First-principles data

cubic Cu in Fm-3m, Ru_Cu–Ru_Cu defect pair, 108-site supercell, pair separation 3.64 Å, lattice-site separation 3.57 Å, 4 common host neighbors | RPBE on rescaled r²SCAN geometries (remark: the same calculation in r2SCAN missed its lab check on indium's pairs in Cu and Ag; the interaction reaches far, so further shells and periodic images may matter; may not be converged with the k-mesh) | binding energy of the complex (positive if association is favoured) -0.020 eV
isolated Pd atom on suspended defect-free single-layer 2H-MoS2, strained 2% biaxially in tension | r²SCAN+rVV10 (remark: this method missed its lab check) | binding energy at the most stable site, relative to the free atom (positive = bound) 2.77 eV | energy at the penetration transition state, referenced to the free atom 1.44 eV | E_f at the lowest-energy site (μ_Pd = bulk Pd) 1.67 eV | ΔETS for passing through the sheet (ref. bulk Pd) 5.87 eV